Simulation summary

Within DFT (r2SCAN), vacancy-assisted cadmium migration in TiSi2 (titanium disilicide) [No. 70] (substitutional on the Si site, paired with V_Si, lattice parameters a < b < c) is found to have a Bader charge on Cd at the saddle point of -0.22 e, a transition-state cadmium magnetic moment of 0 μB, a relaxation volume ΔV_rel at the transition state of 13.7 Å^3, a shortest Cd-Si interatomic distance at the saddle point of 2.63 Å and a shortest Cd-Ti interatomic distance at the saddle point of 2.66 Å.